crystal	symmetry	system	functional	remark	result
bare Au(111)	-	ordered monolayer of the carboxylic acid C12H22O2 (R-COOH → RCOO* + ½ H2, R = undec-10-enyl), 4.58 molecules per nm², 1 per cell	rev-vdW-DF2	not checked against measurements; without the herringbone reconstruction	reaction energy per molecule (from the uncoated surface and the gas, negative if favourable) -0.54 eV; reaction energy per area (from the uncoated surface and the gas, negative if favourable) -2.5 eV/nm²; work function of the uncoated surface 5.44 eV
clean AlN(10-10)	-	reaction Ti(NMe2)4 → Ti(NMe2)3* + NMe2* (dissociative adsorption), 0.93 nm² slab cell	RPBE//r2SCAN+rVV10	not checked against measurements	adsorption energy before reaction (negative if bound) -1.48 eV; reaction energy (from the separated reactants to the product) -1.51 eV
GaAs (gallium arsenide)	-	C–Ga complex (C_As–Ga_As), charge +1, atom: C with 4 Ga at 2.00 to 2.05 Å, part of the defect	r2SCAN	the ground state's spin is unsure	Bader charge of C (ground state) -1.23 e
the reaction Hf(NH3)F* → Hf(NH2)(HF)* on Hf/N-terminated HfN(100)	-	-	harmonic transition-state theory on RPBE//rev-vdW-DF2	probably too high; no saddle, and the path may rise further; a reactant or product has no intact minimum	log10 of the forward rate constant in s⁻¹ (200 °C) -7.6; log10 of the forward rate constant in s⁻¹ (300 °C) -3.7; log10 of the forward rate constant in s⁻¹ (400 °C) -0.9
amorphous ternary oxide containing gallium and zinc in a mole ratio of 1 to 1	-	O atom (bonded to 3 Ga; 2.84 Å from the defect) at an O vacancy holding one H (charge -1; as H on metal; the missing O was bonded to 1 Ga and 3 Zn; nearest metals Ga at 1.8 Å, Zn at 2.6 Å, Zn at 2.6 Å, Zn at 2.7 Å and Ga at 2.8 Å)	r2SCAN	such values missed their lab check; a learned potential made the glass; metals trap two of the electrons; includes a lasting rearrangement of the glass	quadrupole coupling C_Q of ¹⁷O 6.00 MHz; field-gradient asymmetry η 0.27
β-Si3N4	P63/m	C on Si's site next to a vacancy of N, on the N site with 3 Si neighbours at a mean 1.73 Å, net spin 0 μB at charge +3 and 1 μB at charge +2	r2SCAN	one charge is never the lowest (negative U); the carrier changes its orbital on the way; such barriers missed their lab check, and real ones can be far lower	classical capture barrier from the configuration-coordinate curves (hole capture at charge +2) 0.31 eV
Ta2C (tantalum hemicarbide)	P-3m1	bound F–vacancy pair, with the vacancy on the Ta site,, nearest neighbors of F: 3 Ta	r2SCAN	-	shortest F-Ta distance 2.18 Å; distance of F from the nearest ideal Ta site (a vacated one) 1.30 Å
diffusion of the pair of substitutional Cl and a vacancy on Si sites along the (101) twin boundary in C54 TiSi2	-	a < b < c	RPBE	not checked against measurements	segregation energy from the same defect in bulk TiSi2 (negative if bound) -1.31 eV
Ru(EtCp)2 adsorbed on Al/Ru-terminated RuAl(110)	-	-	detailed balance with unit sticking on optB88-vdW//rev-vdW-DF2	the same calculation in rev-vdW-DF2 missed its lab check on binding energies	log10 of the desorption rate constant in s⁻¹ (200 °C) 3.5; log10 of the desorption rate constant in s⁻¹ (300 °C) 6.0; log10 of the desorption rate constant in s⁻¹ (400 °C) 7.8
aqueous conversion of [Si(C3H2O4)2(OH)2]²⁻ (octahedral, singlet, ligand bound by 4 carboxyl O) to [Si(C3H2O4)2(OH)2]²⁻ (trigonal bipyramidal, singlet, ligand bound by 3 carboxyl O)	-	ligand, in any protonation state: malonate	PBE0-D3(BJ)/SMD//B3LYP-D4 with no outer waters	not checked against measurements	standard Gibbs energy change at 25 °C 3.7 kJ/mol
Si (silicon)	-	In–Co complex (In_Si–Co_i), charge 0, spin 1, about C3v symmetry, nucleus: Si with 3 Si at 2.33 to 2.34 Å, 1 In at 2.59 Å and 1 Co at 2.80 Å, 2.8 Å from the atom with the most spin, mean of 3 alike	r2SCAN on HSE06 geometries	-	net spin on the atom (in its Voronoi cell) 0.021 electrons
amorphous ZrF4	-	reaction Zr(PMe3)* + PMe3(g) → Zr(PMe3)2* at a top Zr atom (originally bonded to 6 F), 1.39 nm² cell	ωB97M-V//r2SCAN+rVV10	not checked against measurements; a state may be metastable; one site of one small amorphous model	reaction energy of the ligand's uptake -0.97 eV
wurtzite-structure AlN containing 8.33 at.% calcium and 8.33 at.% zirconium relative to total cations	-	(0001) film, +3% biaxial strain, Al40Ca4Zr4N48 SQS cell, homogeneous polarization switching via the h-BN-like structure	r2SCAN+rVV10	not checked against measurements	switching barrier 181.8 meV per formula unit; energy of the reversed state relative to the start, with the dopants left in place 8.8 meV per formula unit; spontaneous polarization (half the charge switched along c) 105.5 μC/cm²
monoclinic gallium oxide	-	Hf–Mg complex (Hf_Ga–Mg_Ga), most stable geometry for each charge state	HSE06	the supercell may bias an open shell's anisotropy; not checked against measurements	lowest principal value of the elastic dipole (positive if it expands the crystal) (charge +1, Fermi level at the valence band top) 10.9 eV; middle principal value of the elastic dipole (positive if it expands the crystal) (charge +1, Fermi level at the valence band top) 14.0 eV; highest principal value of the elastic dipole (positive if it expands the crystal) (charge +1, Fermi level at the valence band top) 15.7 eV
the gas-phase ligand exchange TaH2(CH3)Cl2 + SiH4 → TaH3Cl2 + SiH3CH3	-	-	ωB97M-V//ωB97X-D3(BJ)	not checked against measurements	activation enthalpy at 298 K (from separated reactants, singlet path) 82.1 kJ/mol
amorphous ternary oxide containing indium and zinc in a mole ratio of 1 to 3	-	In atom (bonded to 5 O; to 6 O without the defect; 2.57 Å from the defect) at an O vacancy (charge 0; the missing O was bonded to 1 In and 3 Zn; nearest metals Zn at 1.6 Å, Zn at 1.8 Å, Zn at 1.8 Å, In at 2.6 Å and Zn at 3.1 Å)	r2SCAN	not checked against measurements; a learned potential made the glass; with the core hole its sign may differ	initial-state In 1s binding-energy shift (relative to its element's mean in the defect-free film) 0.25 eV; initial-state In 1s binding-energy shift (relative to the same atom without the defect) 0.26 eV
amorphous InGaZnO4 with no surface termination	-	one impact of a neutral 15 eV Ar atom, perpendicular incidence, aimed 0.1 Å off the highest In atom, path 1.69 Å from O (at the top) and 0.10 Å from In (1.2 Å below the top), substrate at 0 K	RPBE on r2SCAN geometries	not checked against measurements; one trajectory, not a mean; a learned potential made the glass	lasting energy change (of the relaxed slab and whatever left it, at rest, over the untouched slab and the free projectile) 1.74 eV
amorphous ternary oxide containing indium and gallium in a mole ratio of 1 to 2	-	O atom (neighbours Ga at 1.80 Å (which has 3 O), Ga at 1.85 Å (4 O), In at 2.25 Å (5 O); 5.47 Å from the defect) at an O vacancy holding one H (charge 0; as H on metal; the missing O was bonded to 2 In and 2 Ga; nearest metals Ga at 1.7 Å, Ga at 2.3 Å, In at 2.4 Å, In at 2.6 Å and Ga at 3.6 Å)	HSE06 on r2SCAN geometries	not checked against measurements; a learned potential made the glass; it may ionize in a larger cell; this form is never the stable one in HSE06	isotropic ¹⁷O hyperfine coupling -141 MHz; principal ¹⁷O hyperfine value (smallest in size) -122 MHz; principal ¹⁷O hyperfine value (middle in size) -124 MHz; principal ¹⁷O hyperfine value (largest in size) -177 MHz
near-interface Ga dangling bond (3 × N back bonds) with OH added, SiO2 on polar GaN faces	-	at a depth of 0.6 Å in GaN, measured from interface 1 between its Ga face (0001) and SiO2	HSE06	one site in one model; one charge is only metastable; a lower structure may be missing; the passivant also bonds to other atoms; this method missed its lab check	transition level above valence band of GaN (+1/0) -0.02 eV
bixbyite In2O3	Ia-3	Te on O's site, net spin 1 μB at charge +3 and 0 μB at charge +2, in a metastable form at charge +3	HSE06	it has rearranged away from the named sites; one charge is never the lowest (negative U); one vibration describes it poorly; such barriers missed their lab check, and real ones can be far lower	classical capture barrier from the configuration-coordinate curves (electron capture at charge +3) 0.26 eV; Marcus capture barrier (electron capture at charge +3) 0.19 eV
O_i near the Al2O3/4H-SiC(0001) interface	-	0.4 Å into the amorphous Al2O3 from interface 2, the C face, (000-1), of 4H-SiC against Al2O3, bonded to 1 C + 2 Si at charge +2, bonded to 1 Al + 1 C at charge -2	HISS	one site in one model; its depth differs with its charge; the same calculation in HSE06 missed its lab check	effective correlation energy U (charge +1) -1.54 eV
amorphous 1:3:6 indium-gallium-zinc oxide	-	Ga atom (neighbours O at 1.79, 1.90, 1.91 and 1.94 Å; nearest metal Ga at 2.81 Å; 2.4 Å from the defect) at an O vacancy (charge +2; the missing O was bonded to 1 Ga and 2 Zn; nearest metals Zn at 1.8 Å, Ga at 2.4 Å, Zn at 2.5 Å, Zn at 2.7 Å and Ga at 2.8 Å)	LAK ΔSCF on r2SCAN geometries	not checked against measurements; a learned potential made the glass; includes a lasting rearrangement of the glass; without the cell's charged background, about 0.2 eV higher per unit of positive charge	core-level Ga 2p binding-energy shift (relative to its element's mean in the defect-free film) 0.68 eV
amorphous 4:1:1 indium-gallium-zinc oxide	-	O atom (neighbours In at 2.06 Å (which has 5 O), In at 2.10 Å (6 O), In at 2.15 Å (6 O), In at 2.23 Å (5 O)), melt-quench model no. 6, without defects, 1 eV smearing, energy calibration from the experimental ZnO peak position	LAK with a full core hole on r2SCAN geometries	such values missed their lab check; a learned potential made the glass	onset of the O K-edge absorption (where the cross-section reaches 0.25 Mb) 532.08 eV; centroid of the O K-edge absorption (over 528 to 548 eV) 538.44 eV; peak energy of the O K-edge absorption (1st of 3 peaks) 534.4 eV; peak energy of the O K-edge absorption (2nd of 3 peaks) 539.2 eV; peak energy of the O K-edge absorption (3rd of 3 peaks) 546.6 eV
GaAl3P4	P-43m	Ni on Ga's site, an ordered alloy	HSE06	this method missed its lab check on levels	zero phonon line (electron capture at charge 0) 1.63 eV; relaxation energy (electron capture at charge 0) 0.21 eV; mean phonon energy (electron capture at charge 0) 41 meV; lower bound on the Huang Rhys factor (electron capture at charge 0) 5.2; classical barrier to nonradiative capture (electron capture at charge 0) 2.40 eV; emission peak if radiative (electron capture at charge 0) 1.42 eV